Calculated properties

LaZnSi [P-6m2] (+3% biaxial strain in the (0001) plane) was studied in DFT (PBEsol) (remark: without LO-TO splitting), where its top optical phonon equals 285 cm-1.
GaAg3 [Pm-3m] was studied in rev-vdW-DF2 (remark: without LO-TO splitting), where its top optical phonon equals 156 cm-1.
Within PET-OMat-S (machine-learned potential), Ta3Cr [P4/mmm] (-1% biaxial strain in the (100) plane) (remark: without LO-TO splitting) is found to have a top optical phonon of 250 cm-1.
KBa2BiO [P4/mmm] was studied in DFT (r2SCAN) (remark: without LO-TO splitting), where its top optical phonon equals 273 cm-1.
Ti6PtAl [Pm-3] was studied in hybrid DFT (HSE06) (remark: without LO-TO splitting), where its top optical phonon equals 345 cm-1.
Within PBEsol+U, YCuSe2 [R-3m] (remark: without LO-TO splitting) is found to have a top optical phonon of 318 cm-1.
ordered Zr0.5Hf0.5SeTe [P2/m] (on the lattice of ZrTiSe2Te2) was studied in HSE06+D3(BJ) (remark: without LO-TO splitting), where its top optical phonon equals 261 cm-1.
Ba3CaAu [Pm-3m] was studied in MACE-MPA-0 (machine-learned potential) (remark: without LO-TO splitting), where its top optical phonon equals 96 cm-1.